Computed values

GGA-PBEsol predicts that a neutral Sn-on-In antisite in Ni3InSnSe2 (space group R-3m) (28-atom cell) has a N(E) within ~0.4 eV of EF of 0.545 states/eV per atom. GGA-PBEsol predicts that YScSb2 (space group P-3m1) has a min. optical phonon freq. at Γ (imag. as negative) of 107.9 cm^-1. HISS gives the Ba2RhNi2 (10-10) surface (space group No. 166) (thickness t = 3.7 Å) (remark: doubtful: a label or description may not fit the structure that was computed) a N(E) within ~0.2 eV of EF of 0.523 states/eV per atom, a spin polarization P close to the Fermi level of 29.20 % and a maximum atom-resolved spin moment of 0.980 μB. r²SCAN+D3(BJ) gives MgV2Cl6 (space group C2/m) (remark: not the ground state) a total magnetic moment per atom of 0.7 μ_B/atom. PET-OMAD-S (machine-learned potential) gives Y8Zn2In (space group No. 12) an average volume per atom of 27 Å^3/atom. AM05 gives a neutral Al-on-Ag antisite (site 1 of 3) in Ba2Ag4Ga3Al (space group C222) (30-atom cell) a N(E) within ~0.4 eV of EF of 0.556 states/eV per atom. GGA-PBEsol gives the (110) surface of fluorite-type PtSn2 (space group Fm-3m) (4.6 Å film) (remark: doubtful) an electron work function of 4.5 eV. r2SCAN meta-GGA gives the V9Mo (1 0 0) surface (space group No. 12) (thickness t = 12.2 Å) a ⟨dNN⟩ of 2.474 Å, a slab thickness d between the centres of the outermost atoms of 10.74 Å and a separation of the closest pair of atoms of 2.395 Å. r²SCAN+D3(BJ) gives the Na3BiO4 (1 1 0) surface (space group No. 13) (thickness t = 8.5 Å) (remark: doubtful: the cell's symmetry or starting geometry may have kept it from a lower structure) an electron affinity χ of 4.3 eV. HSE06 hybrid DFT predicts that Zn2SnSe4 (space group No. 82) has a theoretical max. energy gap near EF of 1.758 eV and a theoretical energy of the lowest unoccupied state relative to the highest occupied state of 1.758 eV. HSEsol gives the (10-11) surface of ZrGe2O6 (space group P-31m) (12.4 Å film) an electron affinity χ of 3.3 eV. GGA-PBEsol predicts that Sr2Pt4Si3 (space group No. 5) has a N(E) within ~0.4 eV of EF of 0.521 states/eV per atom. r2SCAN meta-GGA gives a neutral Sr vacancy (3-fold site) in Sr2Zn2Sb2O (space group P63/mmc) (42-atom cell) an average displacement of first-nearest-neighbor atoms away from the defect site of 0.257 Å and a largest displacement magnitude among host-lattice atoms of 0.316 Å. GGA-PBEsol gives the (10-11) surface of La4ZnAl2 (space group R-3m) (13.4 Å film) a surface energy σ of 1.0 J m-2. GGA-PBEsol predicts that the (100) surface of BaMn2Bi2 (space group I4/mmm) (6.8 Å film) (remark: not the ground state) has a ⟨dNN⟩ of 2.782 Å, a slab thickness d between the centres of the outermost atoms of 4.790 Å and a separation of the closest pair of atoms of 2.619 Å. HSE06 hybrid DFT gives the point defect F_N in HfZr2N (space group No. 166) (substitution level 1/7) (remark: doubtful: it includes the strain energy of another functional's geometry) a substitution energy E_sub of 0.2 eV. GGA-PBEsol gives the Sc4Co (1 0 1) surface (space group No. 87) (thickness t = 5.9 Å) a surface energy σ of 1.2 J m-2. r2SCAN meta-GGA gives the neutral point defect v_Pd in Pd6AuIn8 (space group No. 148) (30-atom host supercell) a N(E) within ~0.4 eV of EF of 0.362 states/eV per atom. r2SCAN meta-GGA gives ZrAuGa (space group No. 62) an average volume per atom of 18 Å^3/atom. r2SCAN meta-GGA predicts that the point defect Br_Te (next to 3 Ag and 3 Sb) in Ag4GeSb3Te8 (space group No. 166) (substitution level 1/16) has a substitution energy E_sub of -0.4 eV. r2SCAN meta-GGA predicts that Ga3AlP2As2 (space group No. 42) has a theoretical max. energy gap near EF of 1.567 eV and a theoretical energy of the lowest unoccupied state relative to the highest occupied state of 1.567 eV. HSE06 hybrid DFT predicts that ZrV2Ru3 (space group No. 123) (remark: doubtful: it includes the strain energy of another functional's geometry) has an E_form of -0.5 eV per atom. r²SCAN+rVV10 gives S substituting for O (site 7 of 8) in HfTiGe2O8 (space group Pm) (1 in 32) (remark: doubtful: the cells may differ in a second way, such as a distortion that only some of them made, so their differences needn't come from the stated change) a substitution energy E_sub of 3.1 eV. r2SCAN meta-GGA gives AlTa2W5 (space group No. 6) a cell parameter a of 5.511 Å, a cell length b of 4.499 Å, a lattice parameter c of 5.532 Å, a mass per unit volume of 16.69 g/cm^3, a ⟨dNN⟩ of 2.734 Å and a lattice angle β of the conventional cell of 108.4 degrees.